Calculated properties

We ran HSE06 on carbon substituting for nitrogen in tetragonal Ba$_{2}$PdCuN (P4/mmm) (substitution level 1/6) and found that its substitution energy is 2.52 eV.
When hexagonal EuCdPb (P6$_{3}$mc) is calculated with PBEsol, the lattice constant a is 4.977 Å, the c-axis lattice parameter is 7.714 Å, the density is 9.464 g/cm³, the mean nearest-neighbour distance is 3.056 Å and the shortest interatomic distance is 2.949 Å.